Computed values

NbSi2 in P6422, (10-12) surface, outer planes as cut: Si/Si2/Si/NbSi at depths of 0.0/0.5/0.9/1.3 Å | rev-vdW-DF2 (remark: not checked against measurements) | surface energy (at mid-range chemical potentials): 2.21 J/m² | surface energy (Si-poor limit): 2.32 J/m² | surface energy (Si-rich limit): 2.09 J/m²
process IrH(CO)4(gas) + 9/2 O3(gas) → Ir(solid) + 4 CO2(gas) + 9/2 O2(gas) + 1/2 H2O(gas) | ωB97M(2) with measured sublimation enthalpies (remark: the same calculation in ωB97M-V missed its lab check) | reaction enthalpy at 298 K: -18.90 eV
Ti(CH3NCH2)(N(CH3)2)2Cp adsorbed on Si-terminated TiSi(210) (axes b < c < a) | RPBE//rev-vdW-DF2 (remark: the same calculation in rev-vdW-DF2 missed its lab check; some starts fell apart, so it may be short-lived) | formation energy (against Ti(s), CH4(g), NH3(g) and H2(g)): 13.05 eV
CNH2(ads) → CNH(ads) + H(ads) on CoSi(100) with mixed Co/Si termination | r²SCAN+rVV10//rev-vdW-DF2 (remark: not checked against measurements; the slab's lower magnetic state isn't used) | reaction energy (each species adsorbed separately): -0.18 eV
Sn3NiSr in I4mm, No. 107, structure optimized with r2SCAN | PBEsol + Boltzmann transport with a constant mean free path (remark: the same calculation in r2SCAN missed its lab check) | apparent carrier density from the size of the mean Hall coefficient at 295 K: 9.21 ×10²² cm⁻³ | Hall mobility at 295 K per nm of mean free path: 0.356 cm²/(V s)
bare Ru(0001) surface, H2 adsorbed on a full inhibitor layer of hexafluoroacetylacetone (enol) (bound by Hhfac → C5HO2F6* + ½ H2; 2.5 per nm²), cell footprint 1.57 nm², gas pressure set to 10 Pa | transition-state theory on optB88-vdW//r²SCAN+rVV10 (remark: r2SCAN+rVV10 missed its lab check on layers' densities and losses; the adsorbed molecule has a nearly broken bond) | log10 of the equilibrium fractional coverage by the intact molecule, ignoring reactions (250 °C): -8.9
HfO2 (hafnium oxide) in Pca2_1, No. 29, nitrogen–vacancy defect pair (N_O–V_O), energetically preferred configuration in each charge state | DD-r²SCAN (remark: not checked against measurements) | relaxation volume (charge -1, Fermi level at the valence band top): 0.8 Å³ | relaxation volume (charge -1, Fermi level at the conduction band bottom): -1.1 Å³ | slope of the formation energy with tensile biaxial strain in the (001) plane (charge -1, Fermi level at the valence band top): -43 meV/% | slope of the formation energy with tensile strain under uniaxial stress along [100] (charge -1, Fermi level at the valence band top): 12 meV/%
InPtLi2 in F-43m, No. 216, (001) single crystal, in-plane transport perpendicular to [110], fully diffuse surface scattering (p = 0) | r²SCAN + a Boltzmann size-effect model (remark: not checked against measurements; its bulk resistivity comes from a calculation that missed its lab check) | thin-film resistivity at 295 K (5 nm thick): 19.6 μΩ cm | thin-film resistivity at 295 K (10 nm thick): 14.4 μΩ cm | thin-film resistivity at 295 K (20 nm thick): 11.5 μΩ cm